At the HSE06 level, a (001) film of MoRu6 (about 12 Å thick ({210} on the underlying cubic axes), with Ni for the outermost Ru) shows a density of states within about 0.2 eV of the Fermi level of 0.709 states/eV per atom. At the r2SCAN level, the (001) surface of ScAg2Zn (Cmcm) (4.6 Å film) shows a density of states within about 0.2 eV of the Fermi level of 0.624 states/eV per atom. According to r2SCAN, the (101) surface of ScV2Ga4 (I4/mmm) (8.0 Å film) has a density of states within about 0.2 eV of the Fermi level of 0.847 states/eV per atom. At the HSE06 level, a (110) film of Nb4Mo (about 10 Å thick ({310} on the underlying cubic axes), with W for the outermost Nb) shows a density of states within about 0.2 eV of the Fermi level of 0.786 states/eV per atom. At the TM level, Ni3CuSn3 (Cm) shows a density of states within about 0.2 eV of the Fermi level of 0.531 states/eV per atom. According to MS-B86bl, Rb4PtAs2 (R-3m) has a density of states within about 0.2 eV of the Fermi level of 1.017 states/eV per atom. According to HSE06, the (110) surface of Mg4Ag5Sn (P4/mmm) (7.2 Å film) has a density of states within about 0.2 eV of the Fermi level of 0.353 states/eV per atom. According to r2SCAN, bct Sn(1 0 1) (I4/mmm) (film 7.7 angstroms in thickness) (remark: doubtful) has a density of states within about 0.2 eV of the Fermi level of 0.449 states/eV per atom. At the N12 level, TiTaMoCo(1 1 0) (F-43m) (film 8.7 angstroms in thickness) shows a density of states within about 0.2 eV of the Fermi level of 0.900 states/eV per atom. At the PBEsol level, the (100) surface of Fe3Pt (I4/mmm) (3.7 Å film) shows a density of states within about 0.2 eV of the Fermi level of 1.159 states/eV per atom, a spin polarisation near the Fermi level of -62.89 % and a largest spin moment on one atom of 2.940 μB. At the HSE06 level, a thin (100)-oriented layer of Sc2Pt5Zn (around 8 Å in thickness, indices relative to the ordered structure's axes, outermost Pt exchanged for Ir) shows a density of states within about 0.2 eV of the Fermi level of 0.327 states/eV per atom. At the SCAN+rVV10 level, HfTa2MoC3 (R3m) shows a density of states within about 0.2 eV of the Fermi level of 0.186 states/eV per atom.